Calculated properties

Within r2SCAN+rVV10, acetic acid adsorbed on Mo(110), with half a layer of O in threefold hollows (2×1) (non-dissociative adsorption, θ = 0.89 nm⁻²) is found to have a shortest bond from adsorbate O to surface Mo of 2.18 Å, a shortest hydrogen bond (O-H···O, from the adsorbate's H to the acceptor) of 1.51 Å, a largest change in C-O bond length on adsorption of -0.070 Å, a largest change in O-H bond length on adsorption of 0.069 Å and a largest change in C-C bond length on adsorption of -0.018 Å.